Relaxed structures from a DFT study of interstitial N at the threading screw (c-type) dislocation in AlN (P63mc)

They can include metastable forms and reference structures, such as a clean host or a free molecule. Learned potentials proposed many of the starting structures, and made any amorphous part.

The defect in the dipole's cell (Al336N337, charge +3), relaxed in r2SCAN:
673
Lattice="17.0646 -18.8737 2.4891 20.2065 18.8737 -2.4891 0 0 9.9566" pbc="T T T"
N 26.645 11.673 -1.41
N 17.373 11.688 -1.288
N 20.465 11.694 -1.18
N 23.56 11.693 -1.222
N 15.827 14.365 -1.22
Al 14.229 9.908 -0.996
N 18.918 14.406 -1.042
N 22.019 14.404 -1.01
Al 26.667 9.867 -0.88
Al 15.793 7.227 -0.823
Al 25.109 7.187 -0.781
Al 15.794 12.558 -0.763
Al 18.896 7.192 -0.656
Al 17.35 9.889 -0.744
Al 23.561 9.883 -0.692
Al 25.119 12.569 -0.654
N 20.463 17.105 -0.739
Al 17.333 4.507 -0.581
Al 23.556 4.491 -0.577
Al 22.004 7.188 -0.643
Al 20.456 9.885 -0.645
Al 18.907 12.581 -0.581
Al 20.443 4.497 -0.501
Al 22.014 12.58 -0.547
Al 17.352 15.259 -0.421
Al 20.463 15.272 -0.336
N 34.364 1.801 -0.216
N 4.917 4.516 -0.078
Al 14.082 -0.878 0.115
Al 1.801 0.887 0.133
Al 4.885 0.893 0.147
N 7.993 4.614 0.141
Al 26.495 -0.919 0.239
Al 35.967 0.879 0.183
N 31.168 1.787 0.177
N 9.311 2.089 0.164
N 32.836 4.493 0.207
N 27.963 -2.013 0.321
Al 32.843 0.837 0.341
Al 7.918 0.953 0.348
N 9.598 7.233 0.417
Al 25.058 -3.594 0.51
Al 10.992 1.416 0.535
Al 6.449 3.616 0.522
N 11.027 -4.523 0.604
N 11.13 4.527 0.612
N 29.726 4.514 0.621
N 11.158 9.935 0.567
N 29.761 -4.486 0.76
Al 12.629 -3.575 0.797
Al 29.667 -1.339 0.767
Al 7.989 6.361 0.83
N 12.703 7.227 0.77
N 28.187 7.197 0.843
Al 26.604 -6.311 0.906
N 12.777 1.942 0.933
N 28.099 1.918 0.945
Al 31.333 3.599 0.917
Al 9.454 3.757 0.942
N 14.255 9.933 0.907
Al 28.073 -3.726 0.99
N 26.64 9.885 1.021
N 7.971 -4.52 1.103
N 14.257 4.55 1.079
N 26.594 4.533 1.053
N 15.806 7.221 1.078
N 25.076 7.202 1.119
N 15.811 12.626 1.13
Al 11.131 -6.319 1.183
Al 11.114 6.334 1.181
Al 29.779 6.294 1.242
N 18.895 7.187 1.244
N 17.361 9.909 1.153
N 23.545 9.901 1.209
N 25.104 12.599 1.248
Al 9.573 -9.01 1.311
Al 29.735 -6.273 1.327
N 9.455 -1.872 1.338
N 31.38 -1.874 1.256
Al 29.719 1.253 1.273
N 17.33 4.478 1.32
N 23.528 4.483 1.325
N 21.99 7.188 1.258
Al 12.672 9.027 1.336
N 20.453 9.898 1.256
N 18.915 12.612 1.318
N 4.909 -4.477 1.381
N 20.433 4.476 1.4
N 22.01 12.606 1.353
N 15.73 1.752 1.54
N 25.064 1.787 1.484
Al 12.676 3.663 1.493
Al 28.183 3.687 1.456
Al 28.224 8.98 1.45
Al 14.22 11.724 1.52
N 17.369 15.321 1.47
Al 8.009 -6.34 1.578
Al 9.547 -3.725 1.613
N 6.446 -1.775 1.612
N 18.863 1.774 1.629
N 21.975 1.773 1.627
Al 26.651 6.319 1.596
Al 14.227 6.351 1.566
Al 15.783 9.021 1.635
N 20.468 15.307 1.561
Al 31.307 -3.629 1.735
N 3.365 -1.769 1.72
N 34.398 -1.766 1.732
Al 25.106 8.988 1.706
Al 26.663 11.654 1.676
Al 10.933 -0.933 1.814
Al 17.329 6.305 1.801
Al 23.549 6.296 1.823
Al 18.894 8.992 1.805
Al 22.003 8.989 1.829
Al 17.346 11.696 1.786
Al 15.776 14.407 1.827
N 17.299 -0.925 1.934
N 20.403 -0.922 1.935
Al 15.76 3.615 1.886
Al 25.094 3.618 1.882
Al 20.442 6.295 1.89
Al 20.455 11.686 1.896
Al 23.562 11.682 1.857
Al 6.462 -3.623 1.968
N 14.115 -0.987 2.029
N 23.483 -0.929 1.952
N 1.802 0.925 2.034
N 4.906 0.929 2.049
Al 18.877 3.607 2.041
Al 21.988 3.603 2.042
Al 18.904 14.382 2.039
Al 3.363 -3.604 2.119
N 26.45 -0.893 2.077
Al 14.105 0.95 2.113
Al 26.588 0.935 2.106
N 35.951 0.923 2.078
Al 22.017 14.377 2.068
N 18.86 -3.612 2.229
N 21.973 -3.612 2.25
N 10.862 0.78 2.208
N 7.949 0.907 2.21
N 32.801 0.894 2.231
Al 7.943 -0.925 2.306
N 29.264 -0.3 2.276
Al 17.308 0.917 2.285
Al 20.423 0.914 2.321
Al 23.528 0.913 2.287
Al 20.465 17.072 2.329
N 15.743 -14.387 2.447
N 18.868 -14.377 2.357
N 20.424 -6.298 2.424
N 15.747 -3.621 2.361
N 25.083 -3.604 2.41
Al 32.762 -0.998 2.394
Al 1.808 -0.908 2.425
Al 4.903 -0.91 2.392
Al 35.962 -0.916 2.438
N 6.485 3.614 2.426
N 17.312 -11.697 2.521
N 20.427 -11.678 2.497
N 18.87 -8.995 2.516
N 17.312 -6.307 2.473
N 23.543 -6.293 2.53
N 23.532 -11.638 2.624
N 15.763 -9.019 2.623
N 21.983 -8.976 2.555
Al 18.868 -1.78 2.625
Al 21.951 -1.779 2.638
N 14.195 -11.695 2.691
N 25.107 -8.964 2.746
N 14.217 -6.365 2.672
N 12.67 -3.752 2.669
Al 15.791 -1.769 2.68
Al 24.998 -1.768 2.749
Al 3.352 1.786 2.716
N 8.047 6.301 2.733
N 26.662 -6.256 2.81
N 28.185 -3.519 2.844
Al 34.397 1.741 2.84
Al 6.438 1.787 2.821
N 9.583 3.585 2.824
N 31.277 3.559 2.813
Al 17.319 -15.297 2.906
Al 20.42 -15.287 2.888
N 12.645 -9.004 2.876
Al 17.333 -4.489 2.94
Al 20.422 -4.481 2.888
Al 28.05 -1.621 2.918
Al 18.877 -12.597 3.048
N 11.086 -11.684 2.983
Al 23.522 -4.476 2.981
Al 4.912 4.491 2.996
Al 14.216 -15.309 3.066
Al 15.773 -12.607 3.143
Al 21.973 -12.573 3.1
Al 17.334 -9.909 3.143
Al 20.428 -9.884 3.111
Al 18.881 -7.19 3.058
Al 21.976 -7.173 3.092
N 11.096 -6.311 3.083
Al 12.922 -2.028 3.146
N 29.665 0.936 3.121
Al 9.595 1.711 3.058
N 11.16 6.278 3.08
N 29.743 6.276 3.142
Al 23.523 -9.853 3.232
N 9.54 -8.989 3.211
Al 15.799 -7.229 3.181
N 29.78 -6.198 3.233
Al 14.274 -4.583 3.158
N 12.708 8.997 3.236
Al 14.231 -9.911 3.32
Al 25.082 -7.159 3.283
Al 26.618 -4.437 3.288
Al 31.383 1.749 3.283
Al 7.998 4.494 3.256
Al 32.871 4.465 3.278
N 28.203 8.986 3.35
Al 12.673 -12.6 3.38
N 12.707 3.529 3.413
N 28.147 3.628 3.352
N 14.263 11.711 3.418
Al 26.638 -9.845 3.49
Al 12.694 -7.226 3.47
N 7.974 -6.318 3.477
N 9.485 -3.731 3.481
N 11.137 -1.446 3.544
N 14.25 6.293 3.464
N 26.632 6.298 3.496
Al 9.572 7.208 3.489
N 15.806 8.997 3.535
Al 11.127 -9.905 3.613
Al 28.192 -7.137 3.615
N 25.102 8.995 3.606
Al 11.127 9.923 3.642
N 26.672 11.701 3.577
Al 11.167 -4.543 3.687
N 31.327 -3.431 3.656
Al 11.1 4.498 3.68
Al 29.774 4.486 3.705
N 17.346 6.278 3.701
N 23.543 6.278 3.725
N 18.912 8.979 3.705
N 22.008 8.986 3.73
N 17.385 11.68 3.681
N 15.88 14.367 3.713
Al 9.578 -7.218 3.844
Al 29.717 -4.397 3.837
N 15.791 3.569 3.783
N 25.079 3.573 3.786
N 20.448 6.276 3.79
N 20.473 11.693 3.798
N 23.572 11.703 3.758
N 6.455 -3.584 3.871
N 18.887 3.578 3.94
N 21.987 3.574 3.941
Al 12.666 7.214 3.855
Al 28.224 7.189 3.919
N 18.941 14.398 3.939
N 3.363 -3.57 4.019
N 26.591 0.877 3.978
Al 28.094 1.904 4.043
Al 14.226 9.91 3.983
N 22.04 14.405 3.968
N 14.191 0.842 4.051
Al 14.228 4.528 4.134
Al 26.678 9.883 4.098
Al 7.995 -4.584 4.209
Al 9.506 -2.013 4.183
N 8.041 -0.945 4.195
N 17.329 0.878 4.184
N 20.432 0.881 4.222
N 23.534 0.876 4.188
Al 26.644 4.53 4.152
Al 15.782 7.212 4.154
Al 25.107 7.201 4.199
Al 17.351 9.883 4.229
Al 15.817 12.56 4.192
N 20.514 17.107 4.229
N 1.821 -0.877 4.322
N 4.937 -0.882 4.293
N 32.792 -0.855 4.314
N 35.971 -0.869 4.328
Al 12.714 1.897 4.325
Al 18.892 7.19 4.32
Al 22.002 7.192 4.336
Al 20.457 9.884 4.333
Al 23.565 9.891 4.287
Al 25.135 12.585 4.324
Al 17.326 4.506 4.397
Al 23.55 4.499 4.404
Al 18.915 12.576 4.397
Al 22.022 12.582 4.431
Al 4.916 -4.508 4.46
N 18.908 -1.813 4.527
N 22.006 -1.809 4.542
Al 20.441 4.499 4.477
Al 17.387 15.269 4.543
N 15.877 -1.821 4.577
N 3.394 1.805 4.618
Al 15.765 1.819 4.567
Al 25.103 1.812 4.581
Al 20.485 15.273 4.635
Al 6.481 -1.83 4.707
N 25.137 -1.804 4.652
N 6.563 1.794 4.723
Al 18.88 1.816 4.7
Al 21.991 1.809 4.703
N 34.38 1.798 4.746
N 17.312 -15.269 4.806
N 20.433 -15.262 4.789
N 17.334 -4.517 4.839
N 20.442 -4.502 4.79
Al 3.374 -1.807 4.795
Al 31.243 -1.77 4.791
Al 34.398 -1.795 4.766
N 28.346 -1.696 4.838
N 18.879 -12.582 4.949
N 23.571 -4.493 4.884
N 4.951 4.492 4.9
N 14.186 -15.289 4.963
N 15.755 -12.593 5.044
N 21.997 -12.57 5.002
N 17.326 -9.908 5.044
N 20.44 -9.885 5.013
N 18.883 -7.201 4.96
N 22.001 -7.186 4.994
N 13.152 -2.142 4.96
Al 17.393 -0.869 5.034
Al 20.452 -0.879 5.02
Al 23.548 -0.872 5.05
N 23.559 -9.872 5.133
N 15.786 -7.246 5.082
N 14.28 -4.637 5.057
Al 26.674 -0.862 5.131
Al 1.82 0.886 5.11
Al 4.949 0.881 5.123
N 9.878 1.692 5.09
N 31.267 1.845 5.143
N 8.081 4.487 5.145
Al 17.31 -17.096 5.221
N 14.203 -9.907 5.221
N 25.128 -7.172 5.182
N 26.723 -4.447 5.185
Al 11.64 -1.286 5.211
Al 14.427 -0.895 5.172
Al 8.137 0.883 5.231
Al 35.972 0.88 5.161
N 32.832 4.498 5.178
N 12.639 -12.599 5.279
Al 18.894 -3.582 5.309
Al 21.991 -3.579 5.327
Al 18.872 -14.396 5.434
N 26.677 -9.872 5.389
N 12.655 -7.218 5.372
Al 15.81 -3.6 5.419
N 29.569 -0.933 5.411
Al 32.865 0.885 5.35
N 9.611 7.204 5.386
Al 15.763 -14.411 5.522
N 11.093 -9.901 5.513
N 28.246 -7.158 5.512
Al 17.341 -6.298 5.55
Al 20.435 -6.281 5.504
Al 25.094 -3.569 5.502
Al 6.484 3.582 5.515
N 11.156 9.904 5.541
Al 17.327 -11.708 5.6
Al 20.428 -11.687 5.575
Al 18.882 -8.993 5.593
Al 21.982 -8.976 5.635
Al 23.538 -6.271 5.613
N 11.153 -4.48 5.585
N 11.192 4.511 5.571
N 29.725 4.497 5.604
Al 23.528 -11.671 5.706
Al 15.791 -9.024 5.707
N 9.557 -7.185 5.743
N 29.831 -4.407 5.744
Al 14.223 -11.71 5.768
Al 25.089 -8.964 5.822
Al 14.276 -6.366 5.774
Al 29.695 1.046 5.829
Al 9.604 3.566 5.835
Al 8.025 6.299 5.798
N 12.706 7.207 5.753
N 28.19 7.198 5.818
Al 26.65 -6.25 5.876
Al 12.854 -3.751 5.86
Al 28.207 -3.467 5.92
N 28.072 1.872 5.897
Al 31.336 3.598 5.919
N 14.26 9.901 5.882
Al 12.68 -9.014 5.957
N 14.264 4.501 6.022
N 26.619 4.512 6.049
N 26.652 9.901 5.997
Al 11.123 -11.7 6.065
Al 11.154 -6.306 6.144
N 8.058 -4.449 6.109
N 15.809 7.199 6.051
N 25.088 7.198 6.098
N 17.375 9.875 6.129
N 15.859 12.537 6.092
N 9.745 -1.7 6.217
N 12.688 1.777 6.183
Al 11.117 6.311 6.163
Al 29.775 6.285 6.218
N 18.903 7.176 6.222
N 21.999 7.181 6.238
N 20.461 9.89 6.234
N 23.554 9.901 6.187
N 25.115 12.611 6.222
Al 9.58 -8.997 6.286
Al 29.743 -6.232 6.302
N 17.336 4.475 6.3
N 23.545 4.465 6.306
Al 12.674 9.008 6.314
N 18.928 12.594 6.298
N 22.019 12.603 6.331
N 4.946 -4.455 6.363
N 20.442 4.469 6.379
Al 28.228 8.982 6.427
N 25.11 1.73 6.489
N 15.772 1.761 6.47
Al 28.206 3.621 6.453
Al 12.677 3.678 6.499
Al 14.232 6.323 6.532
Al 14.237 11.687 6.486
N 17.39 15.294 6.452
N 20.483 15.303 6.535
Al 8.046 -6.302 6.558
Al 9.663 -3.62 6.56
N 6.55 -1.731 6.613
N 18.874 1.767 6.604
N 21.992 1.761 6.606
Al 26.662 6.306 6.577
Al 15.788 9.001 6.61
N 3.407 -1.763 6.696
N 31.655 -1.817 6.656
N 34.543 -1.763 6.662
Al 11.102 0.965 6.673
Al 25.116 8.989 6.682
Al 26.677 11.673 6.65
Al 31.407 -3.664 6.764
Al 17.335 6.299 6.781
Al 23.56 6.286 6.801
Al 18.906 8.977 6.785
Al 22.012 8.983 6.807
Al 17.373 11.649 6.767
Al 23.573 11.682 6.834
Al 15.867 14.263 6.836
N 11.03 -0.979 6.867
N 17.29 -0.925 6.94
N 20.426 -0.926 6.92
N 23.562 -0.94 6.944
Al 15.772 3.611 6.867
Al 25.116 3.589 6.861
Al 20.449 6.287 6.869
Al 20.468 11.677 6.875
Al 6.506 -3.59 6.95
N 26.775 -1.033 7.044
N 1.827 0.927 7.01
N 4.957 0.936 7.02
Al 18.885 3.602 7.019
Al 21.998 3.594 7.021
Al 18.929 14.366 7.013
Al 22.028 14.373 7.045
N 17.316 -17.068 7.123
Al 3.385 -3.598 7.097
N 14.142 -0.929 7.052
Al 14.265 0.908 7.148
Al 26.667 0.871 7.106
N 35.978 0.932 7.066
N 8.143 1.004 7.148
N 18.864 -3.611 7.209
N 21.986 -3.617 7.225
N 32.873 0.953 7.229
N 18.88 -14.382 7.335
N 15.737 -3.604 7.324
Al 8.067 -0.857 7.3
Al 30.231 -0.828 7.262
Al 17.325 0.918 7.28
Al 20.434 0.91 7.304
Al 23.546 0.903 7.278
Al 20.493 17.061 7.319
N 15.747 -14.386 7.423
N 20.427 -6.3 7.404
N 25.107 -3.631 7.39
Al 1.845 -0.906 7.401
Al 4.946 -0.901 7.368
Al 33.092 -0.892 7.414
Al 36.048 -0.91 7.42
N 6.496 3.63 7.41
N 17.313 -11.694 7.501
N 20.437 -11.687 7.476
N 18.871 -8.995 7.495
N 21.99 -8.99 7.534
N 17.309 -6.299 7.451
N 23.546 -6.301 7.511
N 23.557 -11.682 7.603
N 15.756 -8.999 7.608
Al 18.865 -1.781 7.61
Al 21.982 -1.786 7.615
N 14.194 -11.688 7.669
N 25.107 -8.988 7.719
N 14.2 -6.296 7.675
N 12.641 -3.587 7.741
Al 15.729 -1.772 7.705
Al 25.117 -1.783 7.696
N 29.798 0.955 7.683
Al 3.374 1.79 7.689
N 9.602 3.697 7.724
N 8.038 6.344 7.691
N 26.662 -6.31 7.766
N 28.228 -3.637 7.823
Al 6.479 1.799 7.771
Al 34.436 1.789 7.84
N 31.31 3.611 7.816
Al 17.325 -15.297 7.882
Al 20.438 -15.292 7.864
N 12.642 -8.986 7.857
Al 17.318 -4.479 7.912
Al 20.424 -4.48 7.866
Al 14.217 -15.303 8.036
Al 18.88 -12.597 8.026
N 11.085 -11.682 7.964
Al 18.877 -7.187 8.036
N 11.087 -6.263 8.045
Al 23.527 -4.48 7.964
Al 12.506 -1.747 7.99
Al 4.912 4.495 7.979
Al 15.774 -12.603 8.121
Al 21.984 -12.59 8.079
Al 17.33 -9.9 8.123
Al 20.429 -9.889 8.089
Al 21.977 -7.181 8.069
N 11.155 6.317 8.065
N 29.74 6.276 8.117
Al 23.53 -9.881 8.206
N 9.543 -8.973 8.186
Al 15.785 -7.199 8.166
N 29.78 -6.276 8.202
Al 14.243 -4.488 8.181
Al 26.619 -4.513 8.235
Al 31.315 1.791 8.188
Al 7.998 4.559 8.196
N 12.708 9.004 8.215
Al 14.227 -9.901 8.3
Al 25.078 -7.185 8.253
Al 9.454 1.981 8.321
N 28.181 3.559 8.346
Al 32.894 4.486 8.262
N 28.196 8.975 8.327
Al 12.674 -12.597 8.358
Al 12.68 -7.2 8.445
Al 28.175 -1.934 8.426
N 12.766 3.716 8.357
N 14.274 6.326 8.432
N 14.26 11.7 8.391
Al 26.635 -9.87 8.464
N 8.004 -6.263 8.453
N 9.553 -3.496 8.45
N 11.187 1.206 8.539
N 26.639 6.276 8.475
Al 9.563 7.225 8.471
N 15.812 9.005 8.512
Al 11.125 -9.899 8.592
Al 28.186 -7.177 8.593
N 31.45 -3.776 8.612
N 25.096 8.98 8.581
Al 11.121 9.911 8.622
Al 11.146 -4.508 8.683
Al 11.115 4.549 8.666
Al 29.781 4.487 8.676
N 17.351 6.282 8.683
N 23.545 6.268 8.701
N 18.911 8.981 8.686
N 22.005 8.982 8.708
Al 9.584 -7.203 8.83
Al 29.762 -4.511 8.825
N 6.468 -3.55 8.843
N 15.794 3.575 8.772
N 25.087 3.554 8.756
N 20.449 6.273 8.769
Al 12.676 7.227 8.825
N 29.924 -1.393 8.906
N 18.89 3.575 8.917
N 21.989 3.569 8.919
Al 28.223 7.18 8.898
N 3.371 -3.567 8.995
N 26.646 0.814 8.992
N 14.294 0.865 9.001
Al 28.264 1.793 9
Al 12.845 1.997 9.055
Al 26.661 4.496 9.114
Al 14.257 4.584 9.136
Al 8.023 -4.523 9.173
N 8.057 -0.833 9.177
N 17.329 0.885 9.177
N 20.428 0.88 9.201
N 23.536 0.87 9.17
Al 31.586 -2.059 9.344
N 1.831 -0.876 9.301
N 4.929 -0.867 9.262
N 32.996 -0.868 9.266
N 36.017 -0.88 9.322
Al 4.927 -4.5 9.438
Al 9.479 -1.933 9.475
N 18.832 -1.809 9.506
N 21.951 -1.817 9.51
Al 25.124 1.802 9.545
N 15.662 -1.802 9.6
N 25.041 -1.842 9.582
N 3.353 1.816 9.588
Al 15.774 1.818 9.596
Al 6.476 -1.805 9.674
N 6.435 1.832 9.665
Al 18.88 1.813 9.686
Al 21.991 1.806 9.683
N 17.323 -15.261 9.782
N 20.443 -15.259 9.764
N 17.277 -4.493 9.817
N 20.409 -4.498 9.767
Al 3.378 -1.808 9.775
Al 34.485 -1.827 9.796
N 14.207 -15.26 9.936
N 18.877 -12.576 9.926
N 18.862 -7.19 9.937
N 23.53 -4.506 9.863
N 12.305 -1.722 9.946
N 15.76 -12.58 10.021
N 21.992 -12.568 9.979
N 17.315 -9.89 10.022
N 20.429 -9.881 9.99
N 21.98 -7.187 9.969
Al 17.281 -0.875 9.996
Al 20.401 -0.883 9.991
Al 23.491 -0.887 10.008
N 23.542 -9.871 10.105
N 15.747 -7.198 10.061
N 26.618 -4.578 10.131
N 14.149 -4.493 10.063
Al 17.333 -17.086 10.199
N 14.199 -9.893 10.198
N 25.094 -7.206 10.155
N 12.648 -12.583 10.257
N 12.629 -7.204 10.341
Al 18.857 -3.577 10.284
Al 21.961 -3.579 10.305
Al 18.879 -14.39 10.412
N 26.666 -9.869 10.366
Al 15.748 -3.575 10.421
Al 15.778 -14.395 10.501
N 11.09 -9.9 10.49
N 28.222 -7.183 10.498
Al 17.319 -6.282 10.529
Al 20.419 -6.277 10.48
Al 17.327 -11.695 10.577
Al 20.425 -11.683 10.553
Al 18.874 -8.984 10.571
Al 21.971 -8.972 10.611
Al 23.519 -6.28 10.585
Al 14.228 -11.697 10.746
Al 23.517 -11.658 10.679
Al 15.778 -8.998 10.682
N 9.537 -7.206 10.727
Al 14.221 -6.303 10.739
Al 25.072 -8.977 10.8
Al 12.676 -9.004 10.933
Al 11.123 -11.699 11.039
N 17.304 -17.064 12.1
